Simulation summary

When the reaction RuCp2 → C10H9Ru* + H* (by C-H scission; RuCp2 = bis(cyclopentadienyl)ruthenium) at a full inhibitor layer of ethanol (bound by EtOH → C2H5O* + ½ H2; 5.7 per nm²) on Ru(0001) (clean surface) (1.57 nm² surface unit cell) is calculated with r2SCAN+rVV10 (remark: not checked against measurements; an unconfirmed saddle; the inhibitors move aside, over an unknown barrier), the transition-state energy (relative to the separated reactants) is 0.51 eV and the shift of the transition-state energy by the inhibitor (inhibited less uninhibited surface, each at its best site) is 2.59 eV.